DFT results

Crystal, Space group, System, observed, Theory, Remark, E_f [eV/atom]
BaHg intermetallic, Pm3̄m, -, -, PET-OMAD-S (machine-learned potential), -, -0.54
tin mercury selenide (Sn₂HgSe₃), P3̄m1, -, -, PET-OMat-S (machine-learned potential), -, -0.21
ordered EuS₀.₅Se₀.₅, R3̄m, -, -, SevenNet-0 (machine-learned potential), -, -2.10
Be₅Zn intermetallic, P6/mmm, -, -, RPBE, -, 0.13
ZrOS, I4̄m2, -, -, SevenNet-0 (machine-learned potential), -, -1.93
orthorhombic SrZrO₃, Pnma, -, formation enthalpy -1767.3 kJ/mol (298 K), PW91, doubtful: it includes the strain energy of another functional's geometry, -3.48
TiAuCu₂ intermetallic, P4/mmm, -, -, DFT-PBEsol, -, -0.11
Ga₂NP, P3m1, "P3m1 chemical order, 38% hetero-pairs", -, PET-OMat-S (machine-learned potential), -, -0.22